Calculated properties

HSE06 hybrid DFT run on CaPd6Cu6 (space group C2/m), neutral missing Cu atom (v_Cu) (site 1 of 2), 26-atom cell, from the pure elements (remark: doubtful: it includes the strain energy of another functional's geometry) finished: formation energy E_f = 1.2 eV